Simulation summary

crystal	space group	case	method	remark	energy of substitution [eV]
anti-ThCr2Si2-type La2BiO2	-	C substitutional on O, substituted fraction x = 1/10	PBEsol	doubtful: this method may have relaxed the cell to another structure than the given one	8.52
CaAu4Al8Si	P4mm	Pt substitutional on Au (site 4 of 4), substituted fraction x = 1/8	AM05	doubtful: it includes the strain energy of another functional's geometry	-0.97
SrCa6Mg2	P4/mmm	Cd substituting for Ca (site 2 of 3), 1 in 24	r²SCAN	-	-0.32
Fr3HCl2	P-3m1	Cs substitutional on Fr (next to 3 Cl and 3 H), substituted fraction x = 1/12	LDA	doubtful: it includes the strain energy of another functional's geometry	-0.19
Ti3RhZn2	P4mm	Li substitutional on Zn (next to 1 Rh, 9 Ti and 4 Zn), substituted fraction x = 1/8	HSE06	-	1.17
MnPt2Se6	-	As substitutional on Se (next to 1 Mn and 2 Pt) in a sheet, substituted fraction x = 1/18	HSE06	doubtful: it includes the strain energy of another functional's geometry	1.19
2H-CuGaO2	P63/mmc	Sn substituting for Ga, 1 in 8	SevenNet-0 (machine-learned potential)	-	1.54
Sc5Hf3N8	R-3m	F substituting for N (next to 2 Hf and 4 Sc), 1 in 16	PET-MAD-S 1.6 (machine-learned potential)	-	-0.08
Ba2SnBiO6	Fm-3m	Pb substitutional on Bi, substituted fraction x = 1/4	LDA	doubtful: it includes the strain energy of another functional's geometry	0.24
V4C2PS	P-6m2	B substituting for C, 1 in 8	r²SCAN	-	0.12
VTiCN	R3m	P substitutional on N (next to 6 Ti), substituted fraction x = 1/8	r²SCAN+D3(BJ)	-	4.36
Ag3SbS2Se2	C2	Te substituting for S, 1 in 8	HSE06	doubtful: it includes the strain energy of another functional's geometry	0.38
AlBP2	Pmn21	Ga substituting for Al, 1 in 8	r²SCAN	-	0.34
RbAuI4O12	C2	Mo substitutional on I (site 1 of 2), substituted fraction x = 1/8	LDA	doubtful: it includes the strain energy of another functional's geometry	-5.39
rhombohedral LiNbO3	R3c	In substitutional on Li, substituted fraction x = 1/8	r²SCAN+D3(BJ)	doubtful: it includes the strain energy of another functional's geometry	4.37
Mo2Ir5Pt	Amm2	W substitutional on Mo (site 2 of 2), substituted fraction x = 1/8	r²SCAN	-	-0.01
MgGeAs2	I-42d	Ni substitutional on Ge, substituted fraction x = 1/8	LDA	doubtful: it includes the strain energy of another functional's geometry	1.74
stannite Cu2CdSnSe4	-	As substitutional on Se, substituted fraction x = 1/16	r²SCAN+D3(BJ)	doubtful: it includes the strain energy of another functional's geometry	1.08
Ba2TiO4	P21/c	Hf substitutional on Ti, substituted fraction x = 1/4	HSE06	doubtful: two programs disagree under PBEsol	0.46
InGa5P4As2	C222	Si substitutional on Ga (site 1 of 3), substituted fraction x = 1/10	LDA	doubtful: it includes the strain energy of another functional's geometry	1.21
Ga6PSb5	Pmm2	Cd substitutional on Ga (site 3 of 4), substituted fraction x = 1/24	SOGGA11	doubtful: it includes the strain energy of another functional's geometry	0.50
Ba4BiSe2	I41/amd	Y substitutional on Ba, substituted fraction x = 1/16	HSE06	-	1.15
MnNi2Al4	R-3m	Zn substitutional on Ni, substituted fraction x = 1/8	MACE-MPA-0 (machine-learned potential)	-	1.39
CaNb6Sn6	P6/mmm	Al substitutional on Sn (site 2 of 3), substituted fraction x = 1/18	rev-vdW-DF2	doubtful: it includes the strain energy of another functional's geometry	0.23